{"compound": "Y3MgCu4", "space_group": "R-3m", "method": "DFT (r2SCAN)", "density [g/cc]": 5.79, "energy relative to the most stable decomposition products [meV/atom]": 52, "cohesive energy [eV per atom]": 3.89, "DOS at the Fermi level [per eV per atom]": 0.61}
{"compound": "Ti2TcSi6", "space_group": "C222", "method": "DFT (r2SCAN)", "density [g/cc]": 4.96, "energy relative to the most stable decomposition products [meV/atom]": 27, "cohesive energy [eV per atom]": 5.36, "DOS at the Fermi level [per eV per atom]": 0.34}
{"compound": "ordered Hg0.8Cd0.2S", "space_group": "P3m1", "method": "r2SCAN+rVV10", "density [g/cc]": 7.00, "energy relative to the most stable decomposition products [meV/atom]": 36, "cohesive energy [eV per atom]": 2.28}
{"compound": "Co16FeGe7O32", "space_group": "Cm", "method": "hybrid DFT (HSE06)", "density [g/cc]": 5.81, "energy relative to the most stable decomposition products [meV/atom]": 13}
{"compound": "La6NbO12", "space_group": "R-3", "method": "DFT (r2SCAN)", "density [g/cc]": 6.08, "energy relative to the most stable decomposition products [meV/atom]": 51, "cohesive energy [eV per atom]": 6.86, "DOS at the Fermi level [per eV per atom]": 0.52}
{"compound": "Co7PdSi8", "space_group": "P-1", "system": "NM calculation", "method": "DFT (r2SCAN)", "density [g/cc]": 6.52, "cohesive energy [eV per atom]": 5.05, "DOS at the Fermi level [per eV per atom]": 0.373}
{"compound": "PdSi15C16", "space_group": "I-42m", "method": "DFT (r2SCAN)", "density [g/cc]": 3.55, "energy relative to the most stable decomposition products [meV/atom]": 173, "cohesive energy [eV per atom]": 6.25}
{"compound": "SnVO4", "space_group": "I41md", "method": "DFT (r2SCAN)", "density [g/cc]": 5.90, "energy relative to the most stable decomposition products [meV/atom]": 56, "cohesive energy [eV per atom]": 5.41}
{"compound": "Ti3Mo2Si3", "space_group": "Amm2", "method": "DFT (r2SCAN)", "density [g/cc]": 5.91, "energy relative to the most stable decomposition products [meV/atom]": 93, "cohesive energy [eV per atom]": 5.54, "DOS at the Fermi level [per eV per atom]": 0.59}
{"compound": "K24Ag7RhF48", "space_group": "P-1", "method": "DFT (r2SCAN)", "density [g/cc]": 3.42, "energy relative to the most stable decomposition products [meV/atom]": -2, "cohesive energy [eV per atom]": 3.49}
{"compound": "AgGe3Te4", "space_group": "Pm", "method": "DFT (r2SCAN)", "density [g/cc]": 6.55, "energy relative to the most stable decomposition products [meV/atom]": 50, "cohesive energy [eV per atom]": 2.97, "DOS at the Fermi level [per eV per atom]": 0.36}
{"compound": "La3Cu3Sb4", "space_group": "I-43d", "method": "DFT (r2SCAN)", "density [g/cc]": 7.52, "energy relative to the most stable decomposition products [meV/atom]": -6, "cohesive energy [eV per atom]": 4.31}